Within r2SCAN, La2In2N3F3 in Pm is found to have a mean electron effective mass of 0.39 electron masses.
In2CdF4 (indium cadmium fluoride) in I4/mmm was studied in PBEsol, where its mean electron effective mass equals 0.50 electron masses.